DFT results

1. SrAl2Si2 (space group P-3m1), (10-11) surface, 9.8 Å film: PBE+D3 workfunction 4.2 eV
2. CuAl, film with its surfaces parallel to the (11-20) planes, about 8 Å thick ({110} on the underlying cubic axes), with Ag for the outermost Cu: GGA-PBEsol workfunction 4.5 eV